We ran HLE17 on vanadium at a substitutional site in cubic Au in No. 225 (1/27 substitution) and found that its N(E) within ~0.4 eV of E$_{F}$ is 0.336 states/eV per atom, its spin polarisation near the Fermi level is 19.90 % and its largest on-site spin moment is 3.104 μB.
We ran rMS-RPBEl on BaMo3Te3 in P63/m and found that its N(E) within ~0.4 eV of E$_{F}$ is 0.541 states/eV per atom.
When a neutral Nb-site vacancy (site 3 of 5) in tetragonal TaNb$_{14}$Mo in No. 123 (32-atom supercell) is calculated with HSE, the N(E) within ~0.4 eV of E$_{F}$ is 1.026 states/eV per atom.
When a neutral Te-site vacancy (site 3 of 5) in tetragonal La$_{4}$AsTe$_{7}$ in No. 115 (24-atom supercell) is calculated with LDA (remark: doubtful), the N(E) within ~0.4 eV of E$_{F}$ is 0.176 states/eV per atom.
When Pb at the Ti position in cubic TiCo in No. 221 (1/16 substitution) is calculated with mBEEF, the N(E) within ~0.4 eV of E$_{F}$ is 0.569 states/eV per atom, the spin polarisation near the Fermi level is 57.97 %, the net spin magnetization integrated over the cell is 14.89 μB and the largest on-site spin moment is 1.373 μB.
When a neutral Nb-site vacancy (next to 13 Nb and 1 V) in tetragonal Nb$_{7}$V in No. 139 (32-atom supercell) is calculated with r²SCAN, the N(E) within ~0.4 eV of E$_{F}$ is 1.367 states/eV per atom.
When Pt at the Cu position in tetragonal La$_{2}$Ni$_{3}$CuAs$_{4}$ in No. 115 (1/4 substitution) is calculated with r²SCAN, the N(E) within ~0.4 eV of E$_{F}$ is 0.395 states/eV per atom.
When tetragonal ordered Hf$_{0.5}$Zr$_{0.5}$IrSb in No. 111 is calculated with HSE, the N(E) within ~0.4 eV of E$_{F}$ is 0.110 states/eV per atom and the mixing energy relative to HfIrSb and ZrIrSb in the P-42m structure is -7.352 meV per atom.
When Au at the Rh position (next to 12 Nb and 2 Rh) in orthorhombic Nb$_{13}$Rh$_{3}$ in No. 38 (1/6 substitution) is calculated with HSE12s, the N(E) within ~0.4 eV of E$_{F}$ is 0.687 states/eV per atom.
When the neutral H interstitial in cubic ordered Ba$_{0.5}$Sr$_{0.5}$Mg$_{2}$ in No. 216 (24-atom supercell) is calculated with HSE12s+SOC, the N(E) within ~0.4 eV of E$_{F}$ is 0.678 states/eV per atom.
We ran r2SCAN+rVV10 on Co at the Ru position in trigonal RuI$_{3}$ in No. 162 (1/6 substitution) and found that its N(E) within ~0.4 eV of E$_{F}$ is 0.682 states/eV per atom, its spin polarisation near the Fermi level is -56.81 %, its net spin magnetization integrated over the cell is 4.986 μB and its largest on-site spin moment is 0.656 μB.
When O at the F position in orthorhombic Sr$_{5}$Pb$_{3}$F in No. 69 (1/4 substitution) is calculated with r²SCAN, the N(E) within ~0.4 eV of E$_{F}$ is 0.586 states/eV per atom.
We ran HSE on a neutral Na-on-Ba antisite (site 1 of 2) in trigonal NaBa$_{3}$Ta$_{2}$O$_{9}$ in No. 164 (30-atom supercell) and found that its N(E) within ~0.4 eV of E$_{F}$ is 0.523 states/eV per atom.
When 1T-TaS$_{2}$ is calculated with HSE06+D3(BJ), the N(E) within ~0.4 eV of E$_{F}$ is 0.350 states/eV per atom.
When a neutral Ca-site vacancy in cubic Ca$_{3}$Ni$_{4}$Si$_{4}$ in No. 217 (33-atom supercell) is calculated with HSE, the N(E) within ~0.4 eV of E$_{F}$ is 0.411 states/eV per atom.
When Pb at the Sn position in hexagonal ZrCuSn in No. 187 (1/12 substitution) is calculated with GGA-PBEsol, the N(E) within ~0.4 eV of E$_{F}$ is 0.445 states/eV per atom.
We ran TM on a neutral Nb-site vacancy in tetragonal TiNbGa$_{6}$ in No. 123 (32-atom supercell) and found that its N(E) within ~0.4 eV of E$_{F}$ is 0.298 states/eV per atom.
When a neutral Ge-on-Mg antisite in tetragonal MgLaRu$_{2}$Ge$_{2}$ in No. 99 (24-atom supercell) is calculated with r²SCAN, the N(E) within ~0.4 eV of E$_{F}$ is 0.416 states/eV per atom.
We ran r2SCAN+SOC on Bi substituting for Si (next to 1 Ir, 7 Nb and 1 Si) in Nb2IrSi2 in C2/m (1 in 12) and found that its N(E) within ~0.4 eV of E$_{F}$ is 0.465 states/eV per atom.
We ran HSE on Hf5Ir3 in P63/mcm and found that its N(E) within ~0.4 eV of E$_{F}$ is 0.696 states/eV per atom.
When infinite-layer LaNiO$_{2}$ is calculated with r²SCAN, the N(E) within ~0.4 eV of E$_{F}$ is 0.131 states/eV per atom, the spin polarisation near the Fermi level is 50.84 % and the largest on-site spin moment is 0.941 μB.
When monoclinic CoPd$_{3}$Ni$_{4}$ in No. 12 is calculated with r2SCAN+rVV10, the N(E) within ~0.4 eV of E$_{F}$ is 1.028 states/eV per atom, the spin polarisation near the Fermi level is -71.71 % and the largest on-site spin moment is 2.194 μB.
When Br at the S position in trigonal Ti$_{3}$AgS$_{6}$ in No. 163 (1/24 substitution) is calculated with r²SCAN, the N(E) within ~0.4 eV of E$_{F}$ is 0.509 states/eV per atom.
When Zr at the Ti position (3-fold site) in hexagonal Ti$_{3}$GaN$_{2}$ in No. 194 (1/24 substitution) is calculated with r2SCAN+rVV10, the N(E) within ~0.4 eV of E$_{F}$ is 0.470 states/eV per atom.